First-principles data

According to r²SCAN, Sc2AlF9 (space group P-3m1, No. 164) has a DOS effective mass md* of the conduction band of 14 m₀, a Nc at 300 K of 1.4e+21 cm⁻³, an energy offset of the second conduction band from the first of 0.00 eV, an effective mass (holes) of 3.9 m₀, a hole DOS mass mdh of 17 m₀ and a hole effective density of states (Nv) at 300 K of 1.7e+21 cm⁻³. According to r²SCAN, La4Ti3O8S4 (space group C2, No. 5) has a DOS effective mass md* of the conduction band of 3.6 m₀, a Nc at 300 K of 1.7e+20 cm⁻³, an energy offset of the second conduction band from the first of 0.45 eV, an effective mass (holes) of 3.0 m₀, a hole DOS mass mdh of 3.1 m₀ and a hole effective density of states (Nv) at 300 K of 1.4e+20 cm⁻³. According to r2SCAN+rVV10, Cs2NaGaP2 (space group Ibam, No. 72) has a DOS effective mass md* of the conduction band of 0.77 m₀, a Nc at 300 K of 1.7e+19 cm⁻³, an energy offset of the second conduction band from the first of 0.36 eV, an effective mass (holes) of 1.5 m₀, a hole DOS mass mdh of 5.1 m₀ and a hole effective density of states (Nv) at 300 K of 2.9e+20 cm⁻³. According to r²SCAN, Ba2CaF6 (space group Immm, No. 71) has a DOS effective mass md* of the conduction band of 0.54 m₀, a Nc at 300 K of 9.9e+18 cm⁻³, an energy offset of the second conduction band from the first of 0.61 eV, an effective mass (holes) of 16 m₀, a hole DOS mass mdh of 15 m₀ and a hole effective density of states (Nv) at 300 K of 1.5e+21 cm⁻³. At the r2SCAN+rVV10 level, Cs2CuCl3F (space group Immm, No. 71) shows a DOS effective mass md* of the conduction band of 4.6 m₀, a Nc at 300 K of 2.5e+20 cm⁻³, a gap to the next-higher conduction band in the same spin channel of 4.13 eV, an effective mass (holes) of 2.7 m₀, a hole DOS mass mdh of 6.8 m₀ and a hole effective density of states (Nv) at 300 K of 4.4e+20 cm⁻³. According to r²SCAN, AcCrO4Cl (space group C2/m) has a DOS effective mass md* of the conduction band of 5.1 m₀, a Nc at 300 K of 2.9e+20 cm⁻³, an energy offset of the second conduction band from the first of 0.01 eV, an effective mass (holes) of 2.1 m₀, a hole DOS mass mdh of 10 m₀ and a hole effective density of states (Nv) at 300 K of 8.3e+20 cm⁻³. According to r2SCAN+rVV10, Cr(C3H6O)2(SCN)2 (space group P-1) has a DOS effective mass md* of the conduction band of 4.2 m₀, a Nc at 300 K of 2.1e+20 cm⁻³, a gap to the next-higher conduction band in the same spin channel of 0.12 eV, an effective mass (holes) of 5.3 m₀, a hole DOS mass mdh of 9.0 m₀ and a hole effective density of states (Nv) at 300 K of 6.8e+20 cm⁻³. At the r2SCAN+rVV10 level, (NH4)2C2O4·H2O (space group P21212) shows a DOS effective mass md* of the conduction band of 1.9 m₀, a Nc at 300 K of 6.5e+19 cm⁻³, an energy offset of the second conduction band from the first of 0.07 eV, an effective mass (holes) of 7.1 m₀, a hole DOS mass mdh of 9.8 m₀ and a hole effective density of states (Nv) at 300 K of 7.6e+20 cm⁻³. At the r2SCAN+U level, Li3MnSbO6 (space group C2) shows a DOS effective mass md* of the conduction band of 4.9 m₀, a Nc at 300 K of 2.7e+20 cm⁻³, a gap to the next-higher conduction band in the same spin channel of 0.23 eV, an effective mass (holes) of 5.6 m₀, a hole DOS mass mdh of 6.6 m₀ and a hole effective density of states (Nv) at 300 K of 4.2e+20 cm⁻³. According to r²SCAN, Gd3(BO3)2F3 (space group C2/c, No. 15) has a DOS effective mass md* of the conduction band of 37 m₀, a Nc at 300 K of 5.6e+21 cm⁻³, a gap to the next-higher conduction band in the same spin channel of 0.00 eV, an energy separation to the opposite-spin conduction band minimum of 0.20 eV, an effective mass (holes) of 7.8 m₀ and a hole DOS mass mdh of 10 m₀. According to r²SCAN, InVSe3 (space group P21/m) has a DOS effective mass md* of the conduction band of 0.88 m₀, a Nc at 300 K of 2.1e+19 cm⁻³, a gap to the next-higher conduction band in the same spin channel of 0.37 eV, an effective mass (holes) of 4.2 m₀, a hole DOS mass mdh of 3.7 m₀ and a hole effective density of states (Nv) at 300 K of 1.8e+20 cm⁻³. At the r2SCAN+U+rVV10 level, CoC2O4·4H2O (space group P-1, No. 2) shows a DOS effective mass md* of the conduction band of 5.6 m₀, a Nc at 300 K of 3.3e+20 cm⁻³, a gap to the next-higher conduction band in the same spin channel of 0.00 eV, a hole DOS mass mdh of 23 m₀, a hole effective density of states (Nv) at 300 K of 2.8e+21 cm⁻³ and a spacing between the uppermost valence band and the next one of like spin of 0.00 eV. According to r²SCAN, Na3PbF6 (space group R3, No. 146) has a DOS effective mass md* of the conduction band of 2.6 m₀, a Nc at 300 K of 1.1e+20 cm⁻³, an effective mass (holes) of 6.8 m₀, a hole DOS mass mdh of 7.2 m₀, a hole effective density of states (Nv) at 300 K of 4.8e+20 cm⁻³ and a spacing between the uppermost valence band and the next one of like spin of 2.65 eV. At the r2SCAN+U level, CuCoPdO4 (space group Imma, No. 74) shows a DOS effective mass md* of the conduction band of 1.2 m₀, a Nc at 300 K of 3.2e+19 cm⁻³, an energy offset of the second conduction band from the first of 0.11 eV, an effective mass (holes) of 4.4 m₀, a hole DOS mass mdh of 4.4 m₀ and a hole effective density of states (Nv) at 300 K of 2.3e+20 cm⁻³. According to r2SCAN+rVV10, Ge2S3Br2 (space group P-1, No. 2) has a DOS effective mass md* of the conduction band of 0.90 m₀, a Nc at 300 K of 2.1e+19 cm⁻³, an energy offset of the second conduction band from the first of 0.09 eV, an effective mass (holes) of 7.3 m₀, a hole DOS mass mdh of 7.6 m₀ and a hole effective density of states (Nv) at 300 K of 5.3e+20 cm⁻³. According to r2SCAN+rVV10, In2(N2H6)F8·2H2O (space group P-1, No. 2) has a DOS effective mass md* of the conduction band of 0.64 m₀, a Nc at 300 K of 1.3e+19 cm⁻³, an energy offset of the second conduction band from the first of 2.38 eV, an effective mass (holes) of 9.5 m₀, a hole DOS mass mdh of 11 m₀ and a hole effective density of states (Nv) at 300 K of 9e+20 cm⁻³. According to r2SCAN+U, ScV2O6 (space group Cm) has a DOS effective mass md* of the conduction band of 8.7 m₀, a Nc at 300 K of 6.4e+20 cm⁻³, a gap to the next-higher conduction band in the same spin channel of 0.03 eV, an effective mass (holes) of 15 m₀, a hole DOS mass mdh of 14 m₀ and a hole effective density of states (Nv) at 300 K of 1.4e+21 cm⁻³. According to r²SCAN, h-MgO (space group P63/mmc) has a DOS effective mass md* of the conduction band of 0.38 m₀, a Nc at 300 K of 5.8e+18 cm⁻³, an effective mass (holes) of 1.1 m₀, a hole DOS mass mdh of 1.3 m₀, a hole effective density of states (Nv) at 300 K of 3.7e+19 cm⁻³ and an energy separation between the two highest valence bands of 0.68 eV. According to r2SCAN+U, Co3U2O8 (space group Pnnm, No. 58) has a DOS effective mass md* of the conduction band of 12 m₀, a Nc at 300 K of 1e+21 cm⁻³, a gap to the next-higher conduction band in the same spin channel of 0.00 eV, a hole DOS mass mdh of 31 m₀, a hole effective density of states (Nv) at 300 K of 4.3e+21 cm⁻³ and a spacing between the uppermost valence band and the next one of like spin of 0.00 eV. At the r2SCAN+rVV10 level, RbZnSb (space group P-6m2, No. 187) shows a DOS effective mass md* of the conduction band of 0.12 m₀, a Nc at 300 K of 1.1e+18 cm⁻³, an energy offset of the second conduction band from the first of 0.87 eV, an effective mass (holes) of 0.36 m₀, a hole DOS mass mdh of 1.1 m₀ and a hole effective density of states (Nv) at 300 K of 2.8e+19 cm⁻³. According to r2SCAN+U, V2O3F (space group Amm2, No. 38) has a DOS effective mass md* of the conduction band of 4.9 m₀, a Nc at 300 K of 2.7e+20 cm⁻³, a gap to the next-higher conduction band in the same spin channel of 0.02 eV, an energy separation to the opposite-spin conduction band minimum of 1.24 eV, an effective mass (holes) of 2.7 m₀ and a hole DOS mass mdh of 1.7 m₀. According to r²SCAN, LiPbScO4 (space group Imma) has a DOS effective mass md* of the conduction band of 0.35 m₀, a Nc at 300 K of 5.2e+18 cm⁻³, an energy offset of the second conduction band from the first of 1.50 eV, an effective mass (holes) of 3.1 m₀, a hole DOS mass mdh of 3.6 m₀ and a hole effective density of states (Nv) at 300 K of 1.7e+20 cm⁻³. According to r²SCAN, BaZn2O3 (space group Immm) has a DOS effective mass md* of the conduction band of 0.33 m₀, a Nc at 300 K of 4.7e+18 cm⁻³, an energy offset of the second conduction band from the first of 2.03 eV, an effective mass (holes) of 1.1 m₀, a hole DOS mass mdh of 2.9 m₀ and a hole effective density of states (Nv) at 300 K of 1.3e+20 cm⁻³. According to r²SCAN, Li7AsN4 (space group P4_2/nmc, No. 137) has a DOS effective mass md* of the conduction band of 0.53 m₀, a Nc at 300 K of 9.8e+18 cm⁻³, an energy offset of the second conduction band from the first of 0.15 eV, an effective mass (holes) of 1.8 m₀, a hole DOS mass mdh of 2.0 m₀ and a hole effective density of states (Nv) at 300 K of 7.2e+19 cm⁻³. At the r²SCAN level, Ce4ZrO10 (space group R-3m) shows a DOS effective mass md* of the conduction band of 19 m₀, a Nc at 300 K of 2.1e+21 cm⁻³, an energy offset of the second conduction band from the first of 0.01 eV, an effective mass (holes) of 3.1 m₀, a hole DOS mass mdh of 5.6 m₀ and a hole effective density of states (Nv) at 300 K of 3.3e+20 cm⁻³. At the r²SCAN level, LN-type ZnTiO3 shows a DOS effective mass md* of the conduction band of 14 m₀, a Nc at 300 K of 1.3e+21 cm⁻³, an energy offset of the second conduction band from the first of 0.00 eV, an effective mass (holes) of 2.8 m₀, a hole DOS mass mdh of 4.5 m₀ and a hole effective density of states (Nv) at 300 K of 2.4e+20 cm⁻³. According to r2SCAN+U, Co2Fe3Sb(PO4)6 (space group P1) has a DOS effective mass md* of the conduction band of 19 m₀, a Nc at 300 K of 2.1e+21 cm⁻³, a gap to the next-higher conduction band in the same spin channel of 0.00 eV, an energy separation to the opposite-spin conduction band minimum of 0.11 eV, an effective mass (holes) of 10 m₀ and a hole DOS mass mdh of 5.7 m₀. According to r²SCAN, Mg2VN3 (space group C2/c, No. 15) has a DOS effective mass md* of the conduction band of 2.2 m₀, a Nc at 300 K of 8e+19 cm⁻³, an energy offset of the second conduction band from the first of 0.77 eV, an effective mass (holes) of 0.54 m₀, a hole DOS mass mdh of 0.59 m₀ and a hole effective density of states (Nv) at 300 K of 1.1e+19 cm⁻³. At the r2SCAN+U level, Mn2TeO6 (space group Pbcm) shows a DOS effective mass md* of the conduction band of 1.4 m₀, a Nc at 300 K of 4.1e+19 cm⁻³, a gap to the next-higher conduction band in the same spin channel of 0.00 eV, an energy separation to the opposite-spin conduction band minimum of 1.24 eV, an effective mass (holes) of 2.7 m₀ and a hole DOS mass mdh of 2.9 m₀. At the r2SCAN+rVV10 level, Ba2HgAsP (space group Cmc21) shows a DOS effective mass md* of the conduction band of 0.18 m₀, a Nc at 300 K of 2e+18 cm⁻³, an energy offset of the second conduction band from the first of 0.76 eV, an effective mass (holes) of 0.42 m₀, a hole DOS mass mdh of 0.51 m₀ and a hole effective density of states (Nv) at 300 K of 9e+18 cm⁻³. At the r2SCAN+rVV10 level, CaMgAsI (space group R-3m) shows a DOS effective mass md* of the conduction band of 1.6 m₀, a Nc at 300 K of 5e+19 cm⁻³, an energy offset of the second conduction band from the first of 0.47 eV, an effective mass (holes) of 1.2 m₀, a hole DOS mass mdh of 2.4 m₀ and a hole effective density of states (Nv) at 300 K of 9.5e+19 cm⁻³. At the r2SCAN+rVV10 level, C17H16N4S (space group P-1, No. 2) shows a DOS effective mass md* of the conduction band of 3.9 m₀, a Nc at 300 K of 1.9e+20 cm⁻³, an energy offset of the second conduction band from the first of 0.34 eV, an effective mass (holes) of 8.8 m₀, a hole DOS mass mdh of 5.8 m₀ and a hole effective density of states (Nv) at 300 K of 3.5e+20 cm⁻³.